{"compound": "IrTeF7", "space_group": "P2_1, #4", "method": "r2SCAN+rVV10", "formation energy per atom [eV per atom]": -1.93}
{"compound": "Li2NiSc2S5", "space_group": "R-3m", "method": "DFT-r2SCAN", "formation energy per atom [eV per atom]": -1.53}
{"compound": "Ca4SrO5", "space_group": "I4/m, #87", "method": "DFT-r2SCAN", "formation energy per atom [eV per atom]": -3.15}
{"compound": "Zn4IrC3", "space_group": "Pc, #7", "method": "DFT-r2SCAN", "formation energy per atom [eV per atom]": -0.09}
{"compound": "full-Heusler MnRh2Si", "method": "r2SCAN+rVV10", "formation energy per atom [eV per atom]": -0.75}
{"compound": "Au4Cu2La", "space_group": "Pc, #7", "method": "DFT-r2SCAN", "formation energy per atom [eV per atom]": -0.46}
{"compound": "NbCrYO7", "space_group": "R-3, #148", "method": "r2SCAN+rVV10", "formation energy per atom [eV per atom]": -2.73}
{"compound": "Pd2SeS", "space_group": "C2/c, #15", "method": "r2SCAN+rVV10", "formation energy per atom [eV per atom]": -0.42}
{"compound": "Al2Ge3N4", "space_group": "P1, #1", "method": "DFT-r2SCAN", "formation energy per atom [eV per atom]": -0.71}
{"compound": "ZnCu11Ti4", "space_group": "Pm-3m, #221", "method": "DFT-r2SCAN", "formation energy per atom [eV per atom]": -0.10}
{"compound": "Sn5GaSr", "space_group": "Cmc2_1, #36", "method": "DFT-r2SCAN", "formation energy per atom [eV per atom]": -0.27}
{"compound": "Ti2AlAgO6", "space_group": "C2/m, #12", "method": "DFT-r2SCAN", "formation energy per atom [eV per atom]": -2.84}
{"compound": "WTaCaC", "space_group": "Cmcm, #63", "method": "DFT-r2SCAN", "formation energy per atom [eV per atom]": -0.27}
{"compound": "Y2CuO4", "space_group": "Cmce", "method": "DFT-HSE06", "formation energy per atom [eV per atom]": -2.82}
{"compound": "W2Ni2Cu3S11", "space_group": "P3, #143", "method": "r2SCAN+rVV10", "formation energy per atom [eV per atom]": -0.46}
{"compound": "Cu4O", "space_group": "C2/m, #12", "method": "DFT-r2SCAN", "formation energy per atom [eV per atom]": -0.27}